Calculated properties

Q: What does rev-vdW-DF2 give for RhCl3 on C2H5-precovered Rh(111) (5.0 C2H5/nm²) (surface cell area 1.01 nm²) (remark: an adsorbed state may be short-lived; it may split as it lands)?
A: The shortest Rh-Rh bond length at the adsorbate/surface interface is 2.50 angstrom, the minimum bond length from adsorbed-species chlorine to surface rhodium is 2.35 angstrom and the largest Rh-Cl bond length inside the adsorbate is 2.43 angstrom.